DFT results

| compound | space group | case | theory | remark | result |
|---|---|---|---|---|---|
| Fe5PtPdNi3 | P4mm, No. 99 | (110) surface, 7.3 Å slab | hybrid DFT (HSE06) | - | electronic density of states near the Fermi level (within about 0.2 eV) 0.307 states/eV per atom; DOS spin polarization near E_F -22.25 %; largest atomic spin magnetic moment 3.534 Bohr magnetons |
| Cd5HgS3Se3 | Cm, No. 8 | - | r2SCAN0 | - | theoretical E_gap 2.3 eV |
| Ga6AlSb7 | P1 | Zn substituting for Ga (site 5 of 6), 1 in 12 | hybrid DFT (HSE06) | doubtful: it includes the strain energy of another functional's geometry | substitution energy E_sub 0.7 eV |
| In3GaSb4Se4Te8 | Pm | - | PET-OMAD-S (machine-learned potential) | doubtful: it includes the strain energy of another functional's geometry | formation energy referenced to the R3m phases of InSbSeTe2 and GaSbSeTe2 6.042 meV per atom |